DFT results

P_Se (next to 3 Cu and 1 Ta) in Cu6TaNbSe8 (I-4m2) (1 of 16 replaced) was studied in r2SCAN meta-GGA, where its lattice parameter along the a axis equals 7.999 Å, its cell length c equals 11.32 Å, its average distance from the impurity site to the 4 nearest atoms equals 2.314 Å and its change in cell volume per atom equals -0.396 %. Zn substituting for Ni in CuNiP (F-43m) (1 in 8) was studied in r2SCAN meta-GGA, where its lattice parameter along the a axis equals 5.352 Å, its average distance from the impurity site to the 4 nearest atoms equals 2.392 Å and its change in cell volume per atom equals 1.899 %. Within r2SCAN meta-GGA, CdHg2SeTe2 (Imm2) is found to have a lattice parameter along the a axis of 4.563 Å, a b of 4.566 Å, a cell length c of 19.18 Å, a crystallographic density Dx of 7.048 g/cc, a ⟨dNN⟩ of 2.763 Å and a smallest interatomic separation of 2.687 Å. Within r2SCAN meta-GGA, Cd_Au (site 1 of 3) in Ni3Au5 (Cmmm) (1 of 20 replaced) is found to have a lattice parameter along the a axis of 7.352 Å, a b of 8.163 Å, a cell length c of 4.001 Å, an average distance from the impurity site to the 12 nearest atoms of 2.812 Å and a change in cell volume per atom of 0.077 %. Within r2SCAN meta-GGA, Ir2Si (Pnma) is found to have a lattice parameter along the a axis of 5.280 Å, a b of 3.984 Å and a cell length c of 7.671 Å. Ta2Rh (I4/mcm) was studied in r2SCAN meta-GGA, where its lattice parameter along the a axis equals 6.282 Å, its cell length c equals 5.178 Å, its crystallographic density Dx equals 15.11 g/cc, its ⟨dNN⟩ equals 2.664 Å and its smallest interatomic separation equals 2.589 Å. Within r2SCAN meta-GGA, Sn_As (site 2 of 6) in In6AlAs6Sb (Cm) (1 of 18 replaced) is found to have a lattice parameter along the a axis of 7.487 Å, a b of 4.323 Å, a cell length c of 25.08 Å, an average distance from the impurity site to the 4 nearest atoms of 2.742 Å and a change in cell volume per atom of 0.827 %. Hg_Al in Y2CoAl (P4/mmm) (1 of 8 replaced) was studied in DFT (PBEsol), where its lattice parameter along the a axis equals 3.393 Å, its cell length c equals 7.167 Å, its average distance from the impurity site to the 14 nearest atoms equals 3.282 Å and its change in cell volume per atom equals 0.608 %. Within HSE06 hybrid DFT, Cs6Na3Ir3O2Cl16 (P1) (intermediate pair configuration) is found to have a lattice parameter along the a axis of 9.558 Å, a b of 10.12 Å, a cell length c of 9.859 Å and a d_min(O–O) of 4.701 Å. ZrIn7S8 (Cm) (close pair) was studied in DFT (PBEsol), where its lattice parameter along the a axis equals 7.824 Å, its b equals 15.57 Å, its cell length c equals 11.93 Å and its d_min(Zr–Zr) equals 4.117 Å. Within DFT (PBEsol), Pt2B (P63/mmc) is found to have a lattice parameter along the a axis of 2.902 Å and a cell length c of 10.33 Å. Within DFT (PBEsol), P_In in chalcopyrite AgInS2 (1 of 8 replaced) is found to have a lattice parameter along the a axis of 5.761 Å, a cell length c of 11.35 Å, an average distance from the impurity site to the 4 nearest atoms of 2.376 Å and a change in cell volume per atom of -1.415 %. Within r2SCAN meta-GGA, SrIrNi (Imma) is found to have a lattice parameter along the a axis of 5.259 Å, a b of 5.364 Å and a cell length c of 7.572 Å. Within r2SCAN meta-GGA, Ta3Nb2N5 (P-6m2) is found to have a lattice parameter along the a axis of 2.943 Å and a cell length c of 14.41 Å. Within r2SCAN meta-GGA, NaLiTe (P-62m) is found to have a lattice parameter along the a axis of 7.486 Å and a cell length c of 4.561 Å. Within r2SCAN meta-GGA, ZrFeH (Pmma) (remark: doubtful: the cells may be in different spin or electronic states, so their differences needn't come from the stated change) is found to have a lattice parameter along the a axis of 4.639 Å, a b of 3.243 Å, a cell length c of 4.679 Å and a crystallographic density Dx of 6.988 g/cc. Within r2SCAN meta-GGA, La6CN2O3 (C2/m) is found to have a lattice parameter along the a axis of 16.20 Å, a b of 3.735 Å and a cell length c of 7.431 Å. Sc substituting for Y in Y3Rh2NiIn3 (P31m) (1 in 9) was studied in r2SCAN meta-GGA, where its lattice parameter along the a axis equals 7.501 Å, its cell length c equals 3.770 Å, its average distance from the impurity site to the 11 nearest atoms equals 3.065 Å and its change in cell volume per atom equals -1.199 %. Within HSE06 hybrid DFT, Mg substituting for Sr (4-fold site) in SrHfO3 (Cmcm) (25% Mg) is found to have a lattice parameter along the a axis of 8.018 Å, a b of 8.035 Å, a cell length c of 8.125 Å, an average distance from the impurity site to the 4 nearest atoms of 2.152 Å and a change in cell volume per atom of -4.351 %. Within HSE06 hybrid DFT, In2Al2As3Sb (Cm) is found to have a lattice parameter along the a axis of 14.03 Å, a b of 4.233 Å, a cell length c of 7.377 Å, a crystallographic density Dx of 4.854 g/cc, a ⟨dNN⟩ of 2.539 Å and an average distance d_avg from As to the 4 nearest atoms of 2.561 Å. Within r2SCAN meta-GGA, Se substituting for Ge in chalcopyrite ZnGeP2 (I-42d) (6.25% Se) is found to have a lattice parameter along the a axis of 5.458 Å, a cell length c of 10.77 Å, an average distance from the impurity site to the 4 nearest atoms of 2.517 Å and a change in cell volume per atom of 0.796 %. CaYCu2Ga4 (Amm2) was studied in r2SCAN meta-GGA, where its lattice parameter along the a axis equals 6.580 Å, its b equals 4.270 Å, its cell length c equals 10.09 Å, its crystallographic density Dx equals 6.266 g/cc, its ⟨dNN⟩ equals 2.654 Å and its smallest interatomic separation equals 2.548 Å. Within DFT (PBEsol), Y_La (16-fold site) in La3NPSb (P2_1/m) (1 of 12 replaced) is found to have a lattice parameter along the a axis of 8.811 Å, a b of 4.279 Å, a cell length c of 9.430 Å, an average distance from the dopant atom to the nearest neighboring atom of 2.137 Å and a change in cell volume per atom of -1.434 %. Mg_Ti in HfGa2-type TiAl2 (12.5% Mg-doped) was studied in r2SCAN meta-GGA, where its lattice parameter along the a axis equals 3.965 Å, its cell length c equals 24.28 Å, its average distance from the impurity site to the 12 nearest atoms equals 2.853 Å and its change in cell volume per atom equals 1.258 %.